First-principles data

We ran r²SCAN+rVV10 on the reaction SiCl2(g) → SiCl2* (addition to dangling bonds; the Si atom bridges the two sites) at two bonded surface atoms (bare Si and bare Si) on H-covered Si(110) surface, apart from the reacting sites (surface supercell of 1.25 nm²) and found that its zero-point vibrational contribution to the energy of reaction, with the separated reactants as the zero of energy and the product as the final state is 0.08 eV.